Zn at the Σ19 (116)[1-10] symmetric tilt grain boundary in bcc Mo (most stable interstitial site, one solute atom per 0.61 nm²) was studied in r2SCAN (remark: this method missed its lab check), where its segregation energy from a substitutional site in bulk Mo (negative if bound) equals -0.21 eV.
the reaction cyclo[C(C(CH)(CH3))CCHC(CH3)(O)CHCH]* + O* → cyclo[C(C(C)(CH3))CCHC(CH3)(O)CHCH]* + OH* on Ru(10-11) was studied in r2SCAN+rVV10//rev-vdW-DF2 (remark: not checked against measurements), where its reaction energy (each species adsorbed separately) equals 0.31 eV.
Within HSE06, H interstitial near the m-ZrO2(001)/a-SiO2 interface (d = 0.9 Å from interface 1 into a-SiO2, bonding: 1 O (q = +1), 1 Si (q = -1)) (remark: one site in one model; includes a wider rearrangement of the stack; its depth differs with its charge; this method missed its lab check) is found to have a transition level above valence band of monoclinic ZrO2 (+1/-1) of 4.28 eV, a transition level below conduction band of monoclinic ZrO2 (+1/-1) of 0.93 eV, a transition level above valence band of amorphous SiO2 (+1/-1) of 4.81 eV and a transition level below conduction band of amorphous SiO2 (+1/-1) of 2.66 eV.
Within r2SCAN-D4//ωB97X-D3(BJ), the gas-phase ion-pair formation e⁻ + SiH(OMe)2 → SiH(OMe)⁻ + OCH3⁺ (rearranged) + e⁻ (remark: not checked against measurements) is found to have a thermochemical threshold energy at 0 K of 10.25 eV.
the gas-phase dissociative ionization e⁻ + SiCl2(OiPr) → SiCl(OiPr)⁺ + Cl + 2 e⁻ was studied in ωB97M-V//ωB97X-D3(BJ) (remark: not checked against measurements), where its thermochemical threshold energy at 0 K equals 11.49 eV.
CH3CH(CH3)NCH2* → CH3CH(CH3)NCH* + H* on Ni/Si-terminated NiSi(111) was studied in optB88-vdW//rev-vdW-DF2 (remark: the same calculation in rev-vdW-DF2 missed its lab check), where its activation barrier from the adsorbed reactant equals 0.81 eV and its energy of the transition state relative to the gas-phase reactant equals -1.70 eV.
Within r2SCAN on r2SCAN+rVV10 geometries, a surface Ir atom (bonded to 9 Ir, and to Cl and Mo of the adsorbate; 0.1 Å above the adsorbate-free surface's top heavy atom; one of 2 alike) beside intact adsorbed MoCl5 on bare (111)-oriented iridium surface (surface coverage 0.98 nm⁻²) (remark: may be in another magnetic state) is found to have a Bader charge of Ir (ground state) of 0.01 e and a Bader charge of Ir (with the core hole, counting its charge) of -0.14 e.
gaseous WF2 (name: tungsten difluoride) was studied in r2SCAN-D4//ωB97X-D3(BJ) (remark: the singlet is spin-contaminated, so the true gap is probably about twice this; a ground state's spin is unsure), where its electronic energy of the singlet relative to the triplet equals -0.13 eV.
A free-standing 0.66 nm thick (100) film of Ta (space group Im-3m) (4 atomic layers, 300 K, current along [011]) was studied in PBEsol on rescaled r2SCAN geometries (remark: not checked against measurements), where its ballistic conductance per width equals 7.47 G₀/nm, its ballistic conductance per cross-sectional area equals 0.882 ×10¹⁵ S/m², its ratio to the bulk's ballistic conductance per area equals 0.492 and its ratio to the bulk's conductivity (at the same constant relaxation time) equals 0.271.
Within ωB97M-V//ωB97X-D3(BJ), the gas-phase dissociative ionization e⁻ + HfCl2(NMe2) → HfCl(NMe2)⁺ + Cl + 2 e⁻ (remark: not checked against measurements) is found to have a thermochemical threshold energy at 0 K of 11.81 eV.
The reaction Mg-O + H2O → Mg-OH + H-O of one molecule with one Mg-O bond in amorphous CaMgSi2O6 (at one 2.1 Å bond picked for a low transition state, with the attacked Mg bonded to 4 O, and the leaving O to 1 Si, 1 Mg and 2 Ca at angles of 92°, 97° and 110° to the bond) was studied in r2SCAN+rVV10 (remark: a learned potential made the glass; other bonds change too; includes a lasting rearrangement of the glass), where its zero-point correction to the energy of the molecule beside the bond before it reacts (relative to the free gas and the empty glass) equals 0.08 eV.
Within RPBE, a single Cu adatom at an A step (with a square microfacet) of fcc Co(111) (remark: the same calculation in r2SCAN+rVV10 missed its lab check on barriers) is found to have a hopping barrier on the upper terrace of 0.069 eV, a hopping barrier along the step's foot of 0.254 eV, a barrier for descending the step by a hop, from its upper edge of 0.478 eV, a Ehrlich-Schwoebel barrier by a hop (descent saddle less terrace saddle) of 0.410 eV, a barrier for descending the step by exchange, from its upper edge of 0.547 eV and a Ehrlich-Schwoebel barrier by exchange (descent saddle less terrace saddle) of 0.479 eV.
A Cl-for-Al substitution in tetragonal Al3Ta (space group I4/mmm) (the 2b Al site, D022 structure) was studied in LAK + defect scattering theory (remark: not checked against measurements; only the initial slope, as a whole at.% may add far less; spin-orbit coupling would change it), where its residual resistivity in the dilute limit (averaged over directions) equals 145 μΩ cm per at.%.
Within ωB97M-V//ωB97X-D3(BJ), the gas-phase dissociation GeHFCl⁺ → GeHCl + F⁺ (remark: not checked against measurements) is found to have a dissociation energy at 0 K of 12.69 eV.
Substitutional Ga adjacent to substitutional B (Ga(Si)–B(Si)) in diamond cubic silicon (minimum-energy configuration at every charge state) was studied in DD-r2SCAN (remark: the pair may not be bound), where its relaxation volume (charge -2, Fermi level at the valence band top) equals -14.5 Å³, its relaxation volume (charge -2, Fermi level at the conduction band bottom) equals -9.1 Å³, its slope of the formation energy with tensile biaxial strain in the (001) plane (charge -2, Fermi level at the valence band top) equals 114 meV/%, its slope of the formation energy with tensile strain under uniaxial stress along [110] (charge -2, Fermi level at the valence band top, minimum over orientations) equals 51 meV/% and its slope of the formation energy with tensile strain under uniaxial stress along [110] (charge -2, Fermi level at the valence band top, maximum over orientations) equals 56 meV/%.
wurtzite Al0.67Sc0.33N with Be on 2.08% of the cation sites and O on 2.08% of the anion sites (cell relaxed to zero stress, single Al31Sc16BeN47O SQS, lowest-energy polarization inversion path found with no imposed uniformity, 48 f.u.) was studied in r2SCAN+rVV10 (remark: not checked against measurements), where its switching barrier equals 63.9 meV per formula unit.